Crystal	Method	dNN(Cu–Bi) [angstrom]	dNN(Mg–Cu) [angstrom]
half-Heusler BiCuMg	r²SCAN	2.75	2.75